DFT results

Calculations on Cl(O)–Y(Zr) in monoclinic zirconium(IV) oxide (charge +1, spin 1/2, on the O site with 3 Zr at a mean 2.09 Å, about C1 symmetry, nucleus: Y with 6 O at 2.17 to 2.36 Å and 1 Cl at 2.74 Å, part of the defect, 3.76 Å from the atom with the most spin) with r2SCAN on HSE06 geometries (remark: this charge is never the stable one) yield a net spin on the atom (in its Voronoi cell) of -0.001 electrons.